r2SCAN+rVV10 run on TlOsOBr4 [C2/m] finished: exfoliation energy = 19.4 meV/Å², exfoliation energy = 78 meV/atom, layer states at Fermi level = 0.36 per eV per atom, layer work function = 6.16 eV, layer thickness between outermost nuclei = 3.51 Å
r2SCAN+rVV10 run on C28H16Cu2FeN12 [P-1] finished: exfoliation energy = 22.2 meV/Å², exfoliation energy = 19 meV/atom, layer ionisation energy = 6.09 eV, layer electron affinity = 4.52 eV, layer thickness between outermost nuclei = 13.99 Å
r2SCAN+rVV10 run on LaYTe6 [Amm2] finished: exfoliation energy = 22.9 meV/Å², exfoliation energy = 55 meV/atom, layer states at Fermi level = 0.20 per eV per atom, layer work function = 5.09 eV, layer thickness between outermost nuclei = 9.35 Å
r2SCAN+U+rVV10 run on CrO(PO4) [P4/n] finished: exfoliation energy = 24.7 meV/Å², exfoliation energy = 61 meV/atom, layer ionisation energy = 7.89 eV, layer electron affinity = 5.70 eV
r2SCAN+rVV10 run on SnGeS3 [P2_1/c] finished: exfoliation energy = 19.5 meV/Å², exfoliation energy = 68 meV/atom, layer ionisation energy = 5.89 eV, layer electron affinity = 3.64 eV
r2SCAN+rVV10 run on ordered Ge0.5Si0.5F3 [Fmmm] finished: exfoliation energy = 6.4 meV/Å², exfoliation energy = 20 meV/atom, exfoliation energy from a better stacking = 15.4 meV/Å², layer ionisation energy = 8.41 eV
r2SCAN+rVV10 run on Sr2Cu2Al [R-3m] finished: exfoliation energy = 40.0 meV/Å², exfoliation energy = 125 meV/atom, exfoliation energy from a better stacking = 49.9 meV/Å², layer states at Fermi level = 0.58 per eV per atom, layer work function = 3.00 eV
r2SCAN+rVV10 run on CaCu2F12 [P-4m2] finished: exfoliation energy = 10.6 meV/Å², exfoliation energy = 23 meV/atom, exfoliation energy without relaxing the layer = 13.2 meV/Å², layer ionisation energy = 10.98 eV, layer electron affinity = 10.07 eV
r2SCAN+rVV10 run on SnGeS2 [Pmc21] finished: exfoliation energy = 32.6 meV/Å², exfoliation energy = 137 meV/atom, layer step in vacuum level = 0.44 eV
r2SCAN+rVV10 run on TaPdSe5 [Cmcm] finished: exfoliation energy = 19.6 meV/Å², exfoliation energy = 69 meV/atom, layer states at Fermi level = 0.16 per eV per atom, layer work function = 5.50 eV, layer thickness between outermost nuclei = 3.95 Å
r2SCAN+rVV10 run on Re3Se4Cl [P-1] finished: exfoliation energy = 22.4 meV/Å², exfoliation energy = 61 meV/atom, layer ionisation energy = 6.68 eV
r2SCAN+rVV10 run on CaPbBr4 [C2/m] finished: exfoliation energy = 10.2 meV/Å², exfoliation energy = 55 meV/atom, exfoliation energy from a better stacking = 10.6 meV/Å²
r2SCAN+rVV10 run on titanium disulfide [R-3m] finished: exfoliation energy = 19.8 meV/Å², exfoliation energy = 66 meV/atom, exfoliation energy from a better stacking = 21.3 meV/Å², layer ionisation energy = 6.08 eV
r2SCAN+rVV10 run on Ba6Au2Al [Fmmm] finished: exfoliation energy = 43.0 meV/Å², exfoliation energy = 237 meV/atom, layer states at Fermi level = 0.85 per eV per atom, layer work function = 2.78 eV, layer net moment = 1.73 μB per formula unit
r2SCAN+rVV10 run on C8H8CuN6O4 [P2_1/c] finished: exfoliation energy = 14.2 meV/Å², exfoliation energy = 12 meV/atom, layer ionisation energy = 3.84 eV, layer electron affinity = 2.81 eV
r2SCAN+rVV10 run on YH2Br [R-3m] finished: exfoliation energy = 14.9 meV/Å², exfoliation energy = 23 meV/atom, layer ionisation energy = 5.41 eV, layer electron affinity = 3.35 eV